Calculated properties

Task: estimate the HSE06 hybrid DFT result for a neutral germanium-site vacancy (site 2 of 2) in GeSi2 (P2/m) (48-atom supercell, Ge-rich conditions) (remark: doubtful: it includes the strain energy of another functional's geometry).
Answer: formation energy 4.2 eV

Q: What does BEEF-vdW give for a (101)-oriented surface of Rb2PoCl6 (I4/m) (6.0 Å thick film)?
A: The electron affinity is 3.5 eV.